DFT results

| Crystal | System | Theory | Remark | Calculated mean energy of the minority-spin Si p level in the gap (above the valence band edge) [eV] | Calculated bottom of the minority-spin Si p level in the gap (above the valence band edge) [eV] | Calculated top of the minority-spin Si p level in the gap (above the valence band edge) [eV] | Filling of the minority-spin Si p level in the gap [%] | Share on Si of the minority-spin Si p level in the gap [%] |
|---|---|---|---|---|---|---|---|---|
| hexagonal GaN (P63mc) with Si substituting for 6.25% of the N atoms (2.7×10²¹ cm⁻³) | periodic array of neutral dopants, at the undoped r2SCAN lattice, no spin-orbit coupling | LAK on r2SCAN geometries | not checked against measurements; the valence band edge is ill-defined | 1.58 | 1.26 | 2.11 | 32 | 26 |